La2 Pd1 Ru1 (space group Fm3̄m) by PET-OMat-S (machine-learned potential) → volume 23.7 Å³/atom
Ge2 Nb1 Ni2 W1 (space group Pmn2₁) by r2SCAN → volume 13.7 Å³/atom
Bi3SbP4S4 (space group P1) by r²SCAN+rVV10 → volume 26.5 Å³/atom
Cu4 Ni1 Pt5 (space group P4/mmm) by EAM (force field) → volume 12.8 Å³/atom